Computed values

DFT (PBEsol) predicts that the (11$\bar{2}$0) facet of Sr$_2$IrZn intermetallic in R3m, No. 160 (d$_{slab}$ = 19.5 Å) has a work function of 3.0 eV.
vdW-DF-cx predicts that a (001) film of Au4Cu2Zn3 (about 12 Å thick (on the ordered crystal's own axes), with Ag for the outermost Au) has a work function of 4.0 eV.
DFT (PBEsol) gives a (001) film of Y$_6$Ru$_5$Ag intermetallic (film thickness ~7 Å, {110}-oriented with respect to the parent cubic axes) a work function of 3.8 eV.
DFT (r2SCAN) predicts that the (100) facet of cesium silver bismuth chloride (CsAgBiCl$_6$) in C2, No. 5 (d$_{slab}$ = 3.6 Å) (remark: doubtful: the cells may differ in a second way, such as a distortion that only some of them made, so their differences needn't come from the stated change) has a work function of 6.2 eV.
hybrid DFT (HSE06) gives the (10$\bar{1}$1) facet of FePt$_3$ intermetallic in P6$_3$/mmc, No. 194 (d$_{slab}$ = 9.7 Å) a work function of 4.8 eV.
LDA+U gives the (100) surface of UCuPO in P4/nmm (7.4 Å film) a work function of 3.8 eV.
DFT (r2SCAN) gives the (10$\bar{1}$0) facet of Ni$_3$Au$_2$CuSn$_6$ intermetallic in P$\bar{3}$m1, No. 164 (d$_{slab}$ = 7.0 Å) a work function of 4.3 eV.
DFT (r2SCAN) predicts that the (101) surface of Co5Si in P4/mmm (5.0 Å film) has a work function of 4.4 eV.